{"formula": "OH-terminated amorphous HfO2 (6.7 OH nm⁻²)", "case": "MoCl5 adsorbed on a full inhibitor layer of acetylacetone (enol) (bound by Hacac + OH* → C5H7O2* + H2O; 3.3 per nm²), simulation cell cross-section 1.19 nm²", "xc": "transition-state theory on optB88-vdW//r2SCAN+rVV10", "remark": "not checked against measurements; an electron may have moved between the precursor and the surface; one patch of a glass that a learned potential made; the adsorbed precursor is ionized, so this holds only at about one per cell; with estimated vibrations", "activation energy of non-dissociative desorption at 400 °C (Arrhenius) [eV]": 0.96, "log10 of the molecular desorption rate constant in s⁻¹ at 250 °C": 7.0, "log10 of the molecular desorption rate constant in s⁻¹ at 400 °C": 9.2, "log10 of the molecular desorption rate constant in s⁻¹ at 550 °C": 10.4}
{"formula": "clean W(110) surface", "case": "reaction Hf(NMe2)4 → C8H23HfN4* + H* (by C-H scission; Hf(NMe2)4 = tetrakis(dimethylamido)hafnium) at a full inhibitor layer of benzoic acid (bound by PhCOOH → C7H5O2* + ½ H2; 2.0 per nm²), less one molecule per cell,, simulation cell cross-section 1.48 nm²", "xc": "r2SCAN+rVV10", "Bader net atomic charge of the reacting W at the saddle point [e]": 0.27, "Bader net atomic charge of the reacting C at the saddle point [e]": 0.13, "Bader net atomic charge of the reacting H at the saddle point [e]": -0.20}
{"formula": "Cu2O(100) with 5.6 bridging OH per nm² (a model of copper's native oxide), carrying the product of Ru(cymene)(chd) → C16H21Ru* + H* (by C-H scission, and then H2O leaves to the gas, taking the surface's OH with it)", "case": "reaction Ru(cymene)(C6H7)* + H2 → Ru(C6H7)(H2)* + cymene (with the co-reactant's H-H bond parted), simulation cell cross-section 1.43 nm²", "xc": "HSE06-D3(BJ)//r2SCAN+rVV10", "remark": "not checked against measurements; a lower path may exist; from a constrained structure, not a true saddle; the precursor's own reaction is doubtful", "ΔE‡ relative to the separated reactants [eV]": 1.50}
{"formula": "pristine (100) surface of TiN", "case": "reaction AlH3(NMe3) → AlH3* + NMe3* (AlH3(NMe3) = trihydrido(trimethylamine)aluminium), simulation cell cross-section 1.16 nm²", "xc": "rev-vdW-DF2//r2SCAN+rVV10", "remark": "not checked against measurements", "energy change of reaction from isolated reactants to adsorbed products [eV]": -2.05}
{"formula": "clean Mo(110) surface", "case": "MoF6 adsorbed on a full inhibitor layer of butylphosphonic acid (bound by BuPO3H2 → PC4H10O3* + ½ H2; 5.9 per nm²), simulation cell cross-section 1.54 nm²", "xc": "rev-vdW-DF2//r2SCAN+rVV10", "remark": "not checked against measurements; the adsorbed precursor is ionized, so this holds only at about one per cell", "E_ads of the molecule (negative = bound) [eV]": -1.30}
{"formula": "amorphous Si3N4 with 4.3×10¹⁴ cm⁻² NH2 and 4.3×10¹⁴ cm⁻² NH", "case": "reaction N-H* + Hf(NMe2)4 → N-Hf(NMe2)3* + HNMe2 (Hf(NMe2)4 = tetrakis(dimethylamido)hafnium) at a full inhibitor layer of octylphosphonic acid (bound by OctPO3H2 + NH2* → PC8H18O3* + NH3; 4.3 per nm²), simulation cell cross-section 1.16 nm²", "xc": "HSE06-D3(BJ)//r2SCAN+rVV10", "remark": "not checked against measurements; from a constrained structure, not a true saddle; its edge-sharing tetrahedra may be unusually reactive; one patch of a glass that a learned potential made; other bonds change too; the slab has a lower form", "ΔE‡ relative to the separated reactants [eV]": 12.19, "activation barrier from the adsorbed state [eV]": 12.78, "change in transition-state energy due to the inhibitor (inhibited − uninhibited, most favorable site on each) [eV]": 13.12}
{"formula": "clean Ru(0001) surface", "case": "reaction C3H8ClSi* + H2O → SiMe3Cl + OH* at a full inhibitor layer of chlorotrimethylsilane (bound by SiMe3Cl → SiC3H8Cl* + ½ H2; 2.5 per nm²), simulation cell cross-section 1.57 nm²", "xc": "optB88-vdW//r2SCAN+rVV10", "remark": "r2SCAN+rVV10 missed its lab check on layers' densities and losses; a barrierless path may exist; a higher saddle may lie on the way; other bonds change too; some of the layer's molecules broke further as it was packed", "ΔE‡ relative to the separated reactants [eV]": 0.00, "highest barrier measured from an on-path minimum [eV]": 0.71}
{"formula": "bare Rh(111)", "case": "reaction Hf(NMe2)4 → C8H23HfN4* + H* (by C-H scission; Hf(NMe2)4 = tetrakis(dimethylamido)hafnium) at a full inhibitor layer of aniline (bound by aniline → C6H6N* + ½ H2; 3.0 per nm²), 0.99 nm² cell, gas at 10 Pa", "xc": "transition-state theory on r2SCAN+rVV10", "remark": "not checked against measurements; a product has no bond to the surface, and might desorb; assumes that the H is carried off; r2SCAN+rVV10's magnetism here may be an artefact; with estimated vibrations", "log10 of the site-normalized net reaction rate in s⁻¹ at 150 °C, with competing channels neglected": -5.2, "log10 of the site-normalized net reaction rate in s⁻¹ at 250 °C, with competing channels neglected": -5.5, "log10 of the site-normalized net reaction rate in s⁻¹ at 350 °C, with competing channels neglected": -5.7}